Calculated properties

| crystal | space group | case | experiment | functional | result |
|---|---|---|---|---|---|
| Ga1 Na1 S1 Te1 | Ima2 | external pressure of 4.5 GPa | - | LAK | harmonic average of the effective mass of holes over crystal directions 0.840 mₑ |
| Cu4 In3 Ni4 Pd1 | P3m1 | - | - | DFT (PBEsol) | volume per atom 13 Å³/atom |
| Ni3 Sn4 | C2/m | under +3% shear between [001] and [010] | unstrained Ni3 Sn4 (C2/m): band gap = 0 eV (metallic, no gap) | HSE06 hybrid DFT | computed Eg 0.0 eV |
| Au7Ni2In2 | C2/m | - | - | r2SCAN meta-GGA | D(E) averaged from about 0.4 eV below to about 0.4 eV above EF 0.763 states/eV per atom |